r2SCAN+D3(BJ) predicts that a neutral Se vacancy (next to 3 Ti) in TiSn2S4Se2 (P3m1) (36-atom cell, from the pure elements) has a defect formation energy of 2.29 eV.